DFT results

Compound & Symmetry & Theory & Calculated minimum vertical band gap [eV] \\
\hline
ordered CuIn$_{0.5}$Ga$_{0.5}$S$_2$ & I$\bar{4}$2m & r2SCANh & 1.263 \\